r²SCAN gives La3Ir8Sn in R3m an average La Bader charge of 1.51 e, an average Ir Bader charge of -0.65 e and an average Sn Bader charge of 0.66 e.